DFT results

With r2SCAN+U, we obtain for Fe₂O₂₄P₆Ti₃V (P1, #1) a mean Bader charge (Fe) of 1.57 e, a mean Bader charge (Ti) of 2.38 e, a mean Bader charge (V) of 2.08 e, a mean Bader charge (P) of 3.91 e and a mean Bader charge (O) of -1.49 e.
Calculations on Ga₄Ni₂Zr (Pnma, #62) with r2SCAN meta-GGA yield a volume of 14.7 Å³/atom.
Calculations on Fr2NaAmF6 (Fm-3m) with HSE06 hybrid DFT yield a calculated least direct gap of 3.65 eV.
With r2SCAN+rVV10, we obtain for BiSb₄Y₅ (R-3m, #166) a reflectance (450 nm) of 39 %, a reflectance (550 nm) of 39 %, a reflectance (633 nm) of 39 % and a reflectance (650 nm) of 40 %.
With r2SCAN+rVV10, we obtain for RbTl2UTe4 (P2/m) a nearest neighbours (U–Te) of 3.01 Å, a nearest neighbours (Tl–Te) of 3.19 Å and a nearest neighbours (Rb–Te) of 3.50 Å.
Calculations on ordered ThSb₀.₈As₀.₂ (R-3m, #166) with r2SCAN+rVV10 yield a reflectance (450 nm) of 38 %, a reflectance (550 nm) of 29 %, a reflectance (633 nm) of 24 % and a reflectance (650 nm) of 24 %.
Calculations on BaCa₂O₈P₂ (R-3, #148) with r2SCAN shifted to the HSE06 gap yield an onset of direct absorption at 1 per μm of 7.83 eV, a calculated onset above band gap of 0.28 eV, an onset of direct absorption at 10 per μm of 8.08 eV, a direct absorption at 589 nm of 0.00 per μm and an efficiency of an ideal solar cell 0.5 μm thick by direct absorption of 0.0 %.
With r2SCAN meta-GGA, we obtain for CMgTiZr₂ (P4/mmm, #123) a reflectance (450 nm) of 45 %, a reflectance (550 nm) of 50 %, a reflectance (633 nm) of 48 % and a reflectance (650 nm) of 48 %.